DFT results

β-gallium oxide, beryllium-on-gallium substitution paired with hydrogen at an interstitial site, charge +1, spin 1/2, on the Ga site with 4 O at a mean 1.84 Å, about C1 symmetry, nucleus: O with 3 Ga at 1.87 to 1.99 Å, 2.41 Å from the atom with the most spin
functional: r2SCAN on HSE06 geometries
¹⁷O C_Q: 0.94 MHz
site spin magnetisation (Voronoi-cell integration): 0.251 electrons

monoclinic hafnium oxide (P21/c, no. 14), lanthanum-on-hafnium substitution paired with copper at an interstitial site, charge +1, spin 1/2, about C1 symmetry, nucleus: O with 1 Cu at 1.91 Å, 2 Hf at 2.14 to 2.15 Å and 1 La at 2.42 Å, 1.91 Å from the atom with the most spin
functional: r2SCAN on HSE06 geometries
remark: the sign means little, as η is near 1
¹⁷O C_Q: 4.36 MHz